* CuRh2O3 (P3m1): r2SCAN+U calculated density 7.36 g/cm³, D(EF) 0.289 per eV per atom
* orthorhombic SiS2 (Ibam): DFT-HSE06 calculated Eg 3.76 eV
* InCrBr7 (P-1): r2SCAN+U+rVV10 formation energy -0.87 eV/atom
* Cs3MnCl5 (I4/mcm), (100) surface: r2SCAN+U+rVV10 surface energy σ 0.24 J/m²
* Ca2MnAl3 (P4332), (310) facet: DFT-r2SCAN surface energy σ 0.98 J/m²
* YGa3O6 (P21/c): DFT-r2SCAN formation energy -2.51 eV/atom
* Tc4CN (P-6m2): the RPA on the bulk modulus (on r2SCAN's orbitals) random phase approximation (RPA) bulk modulus B 351 GPa
* Sc2FeRh5B2 (P4/mbm): DFT-r2SCAN shear modulus G 104 GPa, elastic modulus 267 GPa
* Al2TaO5 (P-1): DFT-r2SCAN calculated minimum vertical gap between the valence and conduction bands 0.64 eV
* Bi2SiTe5 (R-3m): r2SCAN+rVV10 cell volume per atom 31.5 Å³ per atom
* Be23Si5N22 (Pm): DFT-r2SCAN formation energy -1.25 eV/atom
* Mn4PbAs2 (R-3m): DFT-r2SCAN K0 52 GPa
* LiMnNi4Ga2 (Pmmm): DFT-r2SCAN calculated density 7.69 g/cm³, energy above the lowest-energy combination of other phases 88 meV atom⁻¹, atomisation energy per atom 3.90 eV/atom, D(EF) 0.39 per eV per atom
* Ni6CoMn8O23F (P1): DFT-HSE06 Young's modulus calculated with HSE06 248 GPa, modulus of rigidity from HSE06 97 GPa, bulk modulus K at the HSE06 level 188 GPa, Young's modulus E in the stiffest crystallographic direction 303 GPa
* Th4Ir7Cu (R-3m), (0001) facet: DFT-r2SCAN work function φ 3.03 eV
* Pd2In3 (P-3m1): anisotropic Eliashberg theory in r2SCAN anisotropic Migdal–Eliashberg critical temperature Tc calculated with r²SCAN 0.0 K